Ga₆As₃P₂Sb (space group Cm) | MACE-MPA-0 (machine-learned potential) | formation energy -0.18 eV per atom
CdZn₃S₂Se₂ (space group Amm2), arsenic substituting for sulfur (next to 2 Cd and 2 Zn), dopant: As, 25% | HSE (remark: doubtful: the run may have ended in a false, metastable or unconverged electronic or spin state) | computed largest E_g near the Fermi energy 1.374 eV | net spin magnetic moment per cell 0.037 μB | maximum local spin moment 0.011 μB
Sc₂MnPd₉ (space group P4/mmm), hafnium substituting for scandium, substitution level 1/4 | WC (remark: doubtful: it includes the strain energy of another functional's geometry) | energy of substitution -0.20 eV
Fe3Co2 (space group I4/mmm), (001) surface, 21.1 Å film | HSE | work function 3.55 eV
In₅P₄As (112̄0) (space group R3̄m), 7.7 Å thick layer | r²SCAN | surface energy 0.64 J/m2
LaNbPO (space group P4/nmm) | GGA-PBEsol | incompressibility 101 GPa
HfSnPtS₆, ultrathin sheet | WC | E_vac − E_VBM 6.61 eV
W₄Mo₃ (112̄0) (space group R3m), 6.7 Å thick layer | GGA-PBEsol | density of states within about 0.2 eV of the Fermi energy 0.901 states/eV per atom